HSCl7 [No. 2]
functional: r2SCAN+rVV10
formation energy: -0.36 eV atom⁻¹